Calculations on a substitutional Al impurity at the Si site complexed with a substitutional S impurity at the O site (Al(Si)–S(O)) in quartz (SiO₂) in No. 154 (charge 0, spin 1/2, about C1 symmetry, nucleus: Si with 3 O at 1.59 to 1.60 Å and 1 S at 2.12 Å, 2.12 Å from the atom with the most spin) with PBEsol on HSE06 geometries yield a spin-up minus spin-down electron count in the atom's Voronoi cell of 0.007 electrons.
With rev-vdW-DF2, we obtain for the dissociation step *SiH(CH₃)₃ → *SiH(CH₃)₂ + *CH₃ on F/Ir(111) with 11.6 F atoms per nm² already on the surface (1.03 nm² cell) (remark: this method missed its lab check on clean surfaces' barriers; an adsorbed state may be short-lived; only an estimate, as no saddle converged) a forward barrier E_a,fwd, referenced to the adsorbed reactant of 0.58 eV.
Calculations on a surface Ta atom (bonded to H and 3 N, and to N and C of the adsorbate; level with the adsorbate-free surface's top heavy atom; one of 2 alike) beside reacted SiMe2(NMe2)2 (split into C4H12NSi (on Ta) and C2H6N (on Ta)) on bare θ-TaN(0001), ending in Ta (coverage 1.12 per nm²) with RPBE ΔSCF on r2SCAN+rVV10 geometries (remark: its lab check passed, but had no case like this; the surface is metastable, as it has a lower form; its calibration, in a metal, may not carry over; other products may be lower) yield a Ta 4f7/2 binding energy (referenced to the Fermi level, calibrated to one measured line) of 22.86 eV.
Calculations on layered hexagonal AlN co-doped with 12.5 cat% Mg and 12.5 cat% Ge, held flat (stress-free, one quasi-random Al36Mg6Ge6N48 cell) with DFT-PBEsol (remark: not checked against measurements) yield a total energy difference with respect to the wurtzite phase of 200.7 meV per formula unit.
Calculations on CH₂C(O)O* on Rh(100) with rev-vdW-DF2 yield a shortest C–Rh bond length between adsorbate and surface of 2.13 Å, a shortest O–Rh bond length between adsorbate and surface of 2.07 Å, an internal C-H bond length of the adsorbate of 1.09 Å, a d(C–C) in the adsorbate of 1.45 Å and a d_max(C-O) within the adsorbate of 1.34 Å.
Calculations on a C atom (in C12H29N3Ta; bonded to N and 3 C) of the adsorbed product of the step O-H* + Ta(NtBu)(NEt2)3 → O-Ta(NtBu)(NEt2)2* + HNEt2 on hydroxylated monoclinic HfO2(001), with 7.6 bridging OH per nm² (coverage 0.95 per nm²) with PBEsol ΔSCF on r2SCAN+rVV10 geometries (remark: its lab check passed, but had no case like this; the product may have lower forms) yield a C 1s BE (vs. E_vac of the adsorbate-free surface, one-point calibration to experiment) of 290.70 eV.
With hybrid DFT (HSE06), we obtain for a substitutional C impurity at the O site complexed with a substitutional Sc impurity at the Hf site (C(O)–Sc(Hf)) in ordered Hf₀.₅Zr₀.₅O₂ in No. 7 (polar orthorhombic phase, Hf and Zr in alternate (001) planes, charge +2, spin 1/2, on the O site with 1 Hf and 2 Zr at a mean 2.11 Å, about C1 symmetry, nucleus: O with 2 Zr at 2.12 to 2.26 Å, 1 Sc at 2.15 Å and 1 Hf at 2.20 Å, 2.68 Å from the atom with the most spin) an isotropic ¹⁷O HFCC of -9.66 MHz, an axial component of the ¹⁷O hyperfine tensor, (A∥ − A_iso)/2 of -2.39 MHz, a C_Q(¹⁷O) of -1.37 MHz, a η_Q of 0.44, a spin-up minus spin-down electron count in the atom's Voronoi cell of 0.017 electrons and a spin-up minus spin-down s occupation in the atom's PAW sphere of 0.001 electrons.
Calculations on an Al atom (bonded to 3 N at 1.87 to 1.91 Å; 1.9 Å from the defect's centre; 1.0 Å into the Al0.25Ga0.75N from the interface at the N face (000-1) of GaN) at an N vacancy (charge 0; spin moment 1 μB; 1.6 Å into the Al0.25Ga0.75N from the interface at the N face (000-1) of GaN) in a stack of fully strained Al₀.₂₅Ga₀.₇₅N epilayer on GaN(0001) with HSE06 ΔSCF (remark: atoms' shifts narrowly missed their lab check; one small model of the interface; the alloy is an ordered stand-in; the mean of any spin-split line; includes a move of the unpaired electrons, which photoemission may not show; the frozen core made Al's shifts 12% off in test molecules) yield an Al 2p XPS chemical shift relative to the average binding energy inside defect-free Al₀.₂₅Ga₀.₇₅N of -0.02 eV.
With DFT-PBEsol, we obtain for randomly distributed Ir_Cu substitutional defects in tetragonal CuAl₂ in No. 140 (11.9 per 100 lattice sites, or 36% of the Cu sites) a shortest Ir–Ir distance of 2.57 Å, a minimum interatomic distance r_min for Ir-Cu pairs of 2.39 Å, a minimum interatomic distance r_min for Ir-Al pairs of 2.48 Å, a shortest Cu–Cu distance of 2.28 Å, a minimum interatomic distance r_min for Cu-Al pairs of 2.49 Å and a shortest Al–Al distance of 2.69 Å.
Calculations on the rearranged defect that replaces one Al with Cl in monoclinic AuAl in No. 11 (cell with β = 92°) with LAK + defect scattering theory (remark: not checked against measurements; less reliable, as a host atom has left its site; another form has nearly the same energy) yield an average residual resistivity per at.% over crystal directions, dilute limit of 31.2 μΩ cm per at.%.
With G0W0@ωB97X-D3(BJ)//ωB97X-D3(BJ), we obtain for gaseous InBr3 (name: indium tribromide) a negative of the energy of occupied level 1 relative to vacuum, counted from the highest, degenerate levels grouped of 11.1 eV.
With G0W0@ωB97X-D3(BJ)//ωB97X-D3(BJ), we obtain for gaseous WCp(CO)2 (name: dicarbonyl(cyclopentadienyl)tungsten) (remark: not checked against measurements; a ground state's spin is unsure) a negative of the energy of occupied level 19 relative to vacuum, counted from the highest, degenerate levels grouped of 18.1 eV, a negative of the energy of occupied level 20 relative to vacuum, counted from the highest, degenerate levels grouped of 18.2 eV, a negative of the energy of occupied level 21 relative to vacuum, counted from the highest, degenerate levels grouped of 18.2 eV, a negative of the energy of occupied level 22 relative to vacuum, counted from the highest, degenerate levels grouped of 18.5 eV, a negative of the energy of occupied level 23 relative to vacuum, counted from the highest, degenerate levels grouped of 18.6 eV and a negative of the energy of occupied level 24 relative to vacuum, counted from the highest, degenerate levels grouped of 18.7 eV.